Simulation summary

r2SCAN ΔSCF on r2SCAN+rVV10 geometries predicts that a C atom (in C5H7O2; bonded to 3 H and C; one of 2 alike) of reacted acetylacetone (enol) (split into C5H7O2 (on In) and H (on O)) on hydroxylated cubic bixbyite In₂O₃(111) (3.4 bridging OH/nm²) (surface coverage 0.56 nm⁻²) (remark: other products may be lower) has a BE(C 1s) relative to E_vac of the surface prior to adsorption (single-line experimental calibration) of 289.40 eV.
r²SCAN gives substitutional scandium on the aluminum site paired with substitutional beryllium on the aluminum site in aluminum nitride AlN (charge state -1) (remark: such values missed their lab check) a N 1s EB(defective) − EB(pristine) in the initial-state picture for an atom 1.2 Å from the defect centre of -1.18 eV, a N 1s EB(defective) − EB(pristine) in the initial-state picture for an atom 1.9 Å from the defect centre of -0.58 eV, an average change in nitrogen 1s binding energy from its perfect-crystal value for 2 atoms 2.7 Å from the defect center (initial-state approximation) of -0.77 eV, an average change in nitrogen 1s binding energy from its perfect-crystal value for 2 atoms 2.9 Å from the defect center (initial-state approximation) of -0.91 eV and a N 1s EB(defective) − EB(pristine) in the initial-state picture for an atom 3.4 Å from the defect centre of -0.53 eV.
LDA on r2SCAN+rVV10 geometries predicts that an unsupported 6-cation-layer Hf₀.₅Zr₀.₅O₂ (-111) slab cleaved from the monoclinic P21/c phase (Hf and Zr on alternating planes, each surface covered with 2 H₂O per 44 Å² cell) (remark: the same calculation in r2SCAN+rVV10 missed its lab check) has a surface energy (mean of both faces, relative to the crystal and free H2O at 0 K) of 0.1 J/m² and an E_ads per H₂O on the clean slab (negative if exothermic) of -1.681 eV.
rev-vdW-DF2 on r2SCAN+rVV10 geometries gives the reaction Si-O + HBr → Si-Br + H-O of one molecule with one Si-O bond in amorphous silicon oxyfluoride (SiOF) whose F atomic fraction is 7% (represented by Si₃₆F₈O₆₈) (at one 1.59 Å bond picked as typical, with the attacked Si bonded to 1 F and 3 O, and the leaving O to 2 Si at an angle of 153° to the bond) (remark: not checked against measurements; the glass is a bond-switching model) an energy of the unreacted molecule adjacent to the bond vs. the isolated molecule and guest-free glass of -0.18 eV.